Calculated properties

formula & space group & system & functional & remark & result \\
\hline
the gas-phase reaction SiF(OH)3 → SiF(OH)2 + OH & - & - & a collision-limit estimate on r2SCAN-D4//PBE0-D3(BJ) & not checked against measurements & log10 of an upper bound on the high-pressure rate constant in s⁻¹ (200 °C) -42.1; log10 of an upper bound on the high-pressure rate constant in s⁻¹ (300 °C) -31.5; log10 of an upper bound on the high-pressure rate constant in s⁻¹ (400 °C) -24.1 \\
F/TiN(111) (1 ML, adsorbed at the next-layer N sites) & - & reaction Mo(CO)6 → Mo(CO)5* + CO, 0.93 nm² cell & r2SCAN+rVV10 & the saddle may be that of another motion & Bader charge of the reacting F atom at the transition state -0.81 e; Bader charge of the reacting Mo atom at the transition state 1.39 e; Bader charge of the reacting C atom at the transition state 1.19 e \\
gas-phase DI channel e⁻ + InCl(PH$_{3}$) → 2e⁻ + In(PH$_{3}$)⁺ + Cl & - & - & PBE0-D3(BJ)//ωB97X-D3(BJ) & not checked against measurements & thermochemical threshold energy at 0 K 9.64 eV \\
transition state of the gas-phase reaction HfCpCl3 + SiH3OSiOSiH3 → Hf(SiCl(OSiH3)2)CpCl2 & - & singlet path, step 1 of 2; second reactant: a molecular model of a twofold Si, which is a silylene; surface modeled: silica & ωB97X-D3(BJ) & another of the model's groups binds in the highest saddle, which may lie too low & Hf-Cl distance (bond that the reaction breaks) 2.51 Å; Hf-Cl Mayer bond order (bond that the reaction breaks) 0.71; Hf-Si distance (bond that the reaction forms) 3.34 Å; Hf-Si Mayer bond order (bond that the reaction forms) 0.04; Si-Cl distance (bond that the reaction forms) 2.61 Å; Si-Cl Mayer bond order (bond that the reaction forms) 0.39 \\
isolated AlN(10$\bar{1}$0) slab of 6 cation planes built from the P6_3mc wurtzite phase & - & 2×1 cell, with 3 H2O taken up on each face per 31 Å² cell & r2SCAN+rVV10 & this method missed its lab check & surface energy (mean of both faces, relative to the crystal and free H2O at 0 K) -1.7 J/m2; energy change from the bare film (per H2O taken up, negative if favorable) -2.789 eV \\
Ru(0001), with a full layer of H in fcc hollows & - & surface Ru atom (bonded to 3 H and 9 Ru, and to O of the adsorbate; 0.1 Å above the adsorbate-free surface's top heavy atom; one of 2 alike) beside intact adsorbed RuO4, coverage 0.99 per nm² & r2SCAN ΔSCF on r2SCAN+rVV10 geometries & its lab check passed, but had no case like this; at best metastable, as a reacted form is lower & core-level Ru 3d5/2 binding energy (from the Fermi level, calibrated to one measured line) 279.98 eV; core-level Ru 3d5/2 binding-energy shift (relative to the substrate's own line) -0.02 eV; initial-state part of the Ru 3d5/2 shift (relative to the substrate's own line) 0.08 eV; final-state (screening) part of the Ru 3d5/2 shift (relative to the substrate's own line) -0.10 eV \\
monoclinic HfO2 & P21/c & W on Hf's site, charge +1, spin 1/2, about C1 symmetry, nucleus: O with 1 W at 2.08 Å and 3 Hf at 2.19 to 2.31 Å, 2.08 Å from the atom with the most spin, mean of 2 alike & HSE06 & - & isotropic ¹⁷O hyperfine coupling a 0.25 MHz; axial ¹⁷O hyperfine coupling b (A∥ = a + 2b) -5.77 MHz; quadrupole coupling eQVzz/h of ¹⁷O -2.80 MHz; field-gradient asymmetry η 0.33; net spin on the atom (in its Voronoi cell) 0.038 electrons; net p spin on the atom (in its PAW sphere) 0.013 electrons \\
bcc Mo(110) / one sheet of graphene / fcc Cu(111) junction & - & listed from the bottom up, matched at 7:9:9 surface cells, strained by up to 2.4%, each crystal's close-packed rows turned from the last one's by 6° then 0°, taking the sheet's zigzag rows & r2SCAN+rVV10 & an idealized interface & interlayer spacing (between the lower Mo and the graphene) 2.28 Å; shortest Mo-C distance (between the lower Mo and the graphene) 2.24 Å \\
pseudomorphic Pt on Al(100) & - & - & PBEsol & the same calculation in r2SCAN+rVV10 missed its lab check on wetting & energy per atom to add monolayer 1 from the unstrained bulk metal (negative if it wets) -1.10 eV; energy per atom to add monolayer 2 from the unstrained bulk metal 0.53 eV; energy per atom to add monolayer 3 from the unstrained bulk metal 0.08 eV; change in surface energy from the first monolayer, against the bulk metal -2.18 J/m²; energy per atom to bury the first monolayer under the substrate's top layer -0.47 eV \\
gaseous CoOF2 & - & name: difluorooxocobalt & B2GP-PLYP-D3(BJ)//ωB97X-D3(BJ) & not checked against measurements; the double hybrid and the other functionals disagree & vertical ionization energy 13.37 eV \\
germanium (space group Fd-3m) with a substitutional bismuth concentration of 1.4×10²¹ atoms/cm³ (3.12 at.%) & - & periodic array of neutral dopants, at the undoped r2SCAN lattice, no spin-orbit coupling, conduction band edge taken at L & LAK on r2SCAN geometries & not checked against measurements & shift on doping of the lowest level into which the conduction band edge splits -0.365 eV; spectral weight of the lowest level into which the conduction band edge splits 23 %; shift on doping of the second-lowest level into which the conduction band edge splits -0.062 eV; spectral weight of the second-lowest level into which the conduction band edge splits 72 % \\
Si-N bond breaking by HF$_{2}$⁻(aq) in SiBN modeled as a Si(NH$_{2}$)$_{3}$-NHBH$_{2}$ cluster & - & 3 further explicit waters, etchant at 1 mol/L, an alternative to the lowest path found, associative path & r2SCAN-D4/SMD//B3LYP-D4 & this method missed its lab check; ωB97M-V's Si-N barriers are far below those from measured etch rates & Gibbs energy barrier at 25 °C (largest rise from the reactants or any minimum reached first) 92.2 kJ/mol \\
oxygen vacancy with 2 incorporated fluorine atoms near the interface of amorphous Al$_{2}$O$_{3}$ on amorphous InGaZn$_{4}$O$_{7}$ & - & 0.2 Å into the amorphous Al2O3 from interface 1 & TASK & one site in one model; one charge is only metastable; the glass itself may hold the carrier; the same calculation in HSE06 missed its lab check & transition level above valence band of amorphous InGaZn4O7 (+2/+1) -0.50 eV; transition level above valence band of amorphous InGaZn4O7 (+2/0) -0.22 eV \\
the reaction SiI* + H* → HI* + Si* on Si-terminated IrSi(011) (axes b < a < c) & - & - & harmonic transition-state theory on RPBE//rev-vdW-DF2 & an adsorbate has partly split; no saddle, and the path may rise further & log10 of the forward rate constant in s⁻¹ (200 °C, per site at unit coverages) 1.9; log10 of the forward rate constant in s⁻¹ (300 °C, per site at unit coverages) 4.0; log10 of the forward rate constant in s⁻¹ (400 °C, per site at unit coverages) 5.4 \\
anti-post-perovskite V$_{3}$PN & - & (001) top surface, current in that plane and perpendicular to [100], single crystal with fully diffuse surfaces & r2SCAN + a Boltzmann size-effect model & not checked against measurements; its bulk resistivity comes from a calculation that missed its lab check; the mean free path is too short for Boltzmann transport to be reliable & square-wire resistivity at 295 K (5 nm wide) 135 μΩ cm; square-wire resistivity at 295 K (10 nm wide) 113 μΩ cm; square-wire resistivity at 295 K (20 nm wide) 103 μΩ cm \\
elementary step AlFI$_{2}$* → AlFI* + I* at the Al/Rh-terminated (110) surface of RhAl & - & - & r2SCAN+rVV10//rev-vdW-DF2 & the same calculation in rev-vdW-DF2 missed its lab check & energy of the transition state relative to the gas-phase reactant -3.23 eV \\
CHC* on the Si-terminated hexagonal MoSi$_{2}$(10$\bar{1}$1) surface & - & - & RPBE//rev-vdW-DF2 & the same calculation in rev-vdW-DF2 missed its lab check & formation energy (against CH4(g) and H2(g)) 3.09 eV \\
Ge (germanium) & Fd$\bar{3}$m, No. 227 & in shear on (110) along [1-10], other stresses relaxed & r2SCAN & on a k-mesh that may miss the band edges & calculated band gap (at 17.5% shear strain) 0.00 eV; calculated band gap (at 21% shear strain) 0.00 eV; calculated band gap (at 24.5% shear strain) 0.00 eV; calculated band gap (at 28% shear strain) 0.00 eV; calculated band gap (at 31.5% shear strain) 0.00 eV; calculated band gap (at 35% shear strain) 0.00 eV \\
clean NiAl(110) & - & surface Ni atom (bonded to H, 6 Al and 4 Ni, and to Si of the adsorbate; level with the adsorbate-free surface's top heavy atom; one of 2 alike) beside reacted trisilylamine (split into H7NSi3 (on Al and Ni) and 2 × H (on Ni)), coverage 1.08 per nm² & RPBE ΔSCF on r2SCAN+rVV10 geometries & its lab check passed, but had no case like this; other products may be lower & core-level Ni 2p3/2 binding energy (from the Fermi level, calibrated to one measured line) 853.10 eV; core-level Ni 2p3/2 binding-energy shift (relative to the substrate's own line) 0.23 eV \\
the reaction AlHCl2* → AlHCl* + Cl* on Al-terminated Al3Ta(110) & - & - & RPBE//rev-vdW-DF2 & - & activation barrier from the adsorbed reactant 0.50 eV; energy of the transition state relative to the gas-phase reactant -1.00 eV \\
2H-stacked WSe$_{2}$ (P63/mmc) in which rhenium substitutes for 4.17% of the tungsten atoms (impurity density 6.7×10²⁰ cm⁻³) & - & bulk layered crystal, periodic array of neutral dopants, at the undoped r2SCAN+rVV10 lattice, site symmetry mm2, no spin-orbit coupling & TASK on r2SCAN+rVV10 geometries & not checked against measurements; another form is close in energy, and other methods may prefer it & shift on doping of the lowest level into which the conduction band edge splits (minority spin) -0.171 eV; spectral weight of the lowest level into which the conduction band edge splits (minority spin) 32 %; shift on doping of the second-lowest level into which the conduction band edge splits (minority spin) -0.043 eV; spectral weight of the second-lowest level into which the conduction band edge splits (minority spin) 9 %; shift on doping of the third-lowest level into which the conduction band edge splits (minority spin) 0.022 eV; spectral weight of the third-lowest level into which the conduction band edge splits (minority spin) 31 % \\
bulk self-diffusion of molybdenum & - & - & rev-vdW-DF2 & the same calculation in r2SCAN missed its lab check & activation energy including any defect formation 4.05 eV \\
polar orthorhombic (Pca21) HfO2 with N on 3.12% of the anion sites and compensating vacancies on 1.56% of the O sites & - & stress-free, Hf32O61N2 cell & r2SCAN+rVV10 & - & mean Bader charge of Hf 2.72 e; mean Bader charge of O -1.37 e; mean Bader charge of N -1.73 e \\
amorphous InGaZnO_x (In/Ga/Zn molar ratio 4/2/3) & - & O atom (bonded to 4 In; 3.10 Å from the defect) at interstitial H (charge -1; as a hydroxyl; nearest metals Zn at 2.3 Å, Zn at 2.5 Å, Zn at 2.7 Å, In at 2.7 Å and In at 2.8 Å) & r2SCAN & not checked against measurements; a learned potential made the glass; it may ionize in a larger cell; metals trap two of the electrons, and in HSE06 such forms are almost never as stable as charge +1; without the cell's charged background, about 0.2 eV higher per unit of positive charge; with the core hole its sign may differ & initial-state O 1s binding-energy shift (relative to its element's mean in the defect-free film) 0.30 eV; initial-state O 1s binding-energy shift (relative to the same atom without the defect) 0.04 eV \\
Σ33(225) STGB with tilt axis [1$\bar{1}$0] in face-centred cubic Al & - & - & r2SCAN & not checked against measurements; a lower structure may exist; the work of separation may be too high; may not be converged; the cut leaves faces that lie above the crystal's plain ones; may depend on the cell's size & work of separation 1.84 J/m² \\
amorphous InGaZnO_x (In/Ga/Zn molar ratio 1/4/1) & - & Ga atom (bonded to 5 O at 1.90 to 1.99 Å), defect-free, quenched sample 2 & LAK on r2SCAN geometries & such values missed their lab check; a learned potential made the glass & quadrupole coupling C_Q of ⁷¹Ga 21.0 MHz \\
the gas-phase abstraction AlCl3 + CH3 → AlCl2 + CH3Cl & - & - & ωB97X-D3(BJ) & - & reaction entropy at 298 K and 1 bar 15.2 J/(mol K); zero-point contribution to the reaction enthalpy 16.2 kJ/mol \\
wurtzite AlN with 6.25% B on the cation sublattice & - & stress-free, one quasi-random Al45B3N48 cell & r2SCAN+rVV10 & - & longitudinal sound speed along c at open circuit 11.29 km/s \\
gaseous AlOF2 & - & name: difluorooxoaluminium & ωB97M-V//ωB97X-D3(BJ) & not checked against measurements & vertical ionization energy 12.97 eV; adiabatic ionization energy 12.04 eV; vertical electron affinity 2.89 eV; adiabatic electron affinity 3.35 eV; anion vertical detachment energy 3.78 eV \\
β-silicon nitride & - & defect pair of a vacancy on the N sublattice and a vacancy on the Si sublattice, on the N site with 3 Si neighbours at a mean 1.73 Å, net spin 2 μB at charge +1 and 1 μB at charge 0 & HSE06 & from an extrapolated curve; such barriers missed their lab check, and real ones can be far lower & classical capture barrier from the configuration-coordinate curves (hole capture at charge 0) 0.04 eV \\
α-cristobalite SiO2(101) with 4.9 single silanols per nm² & - & band of the antisymmetric Si-O stretch of O bonded to two Si (mixed with the rock of CH3 bonded to N; one mode per cell) at the reacting site after the step O-H* + SiMe2(NMe2)2 → O-SiMe(NMe2)2* + CH4, 1.6 nm² cell & PBEsol & not checked against measurements; the product may have lower forms; rough, from few k-points & infrared intensity (per cell, summed over both in-plane directions) 130 km/mol \\
anatase TiO$_{2}$ co-doped with 1 Zn on Ti and 2 F on O sites per 8 formula units & - & lowest arrangement found, stress-free, space group P-42m, the ideal anatase cell's axes a ≤ b & PBEsol & the same calculation in r2SCAN+rVV10 missed its lab check & soft-mode frequency along a 71 cm-1; soft-mode frequency along b 71 cm-1; soft-mode frequency along c 285 cm-1; soft-mode share of the ionic permittivity along a 0.12; soft-mode share of the ionic permittivity along b 0.12; soft-mode share of the ionic permittivity along c 0.31 \\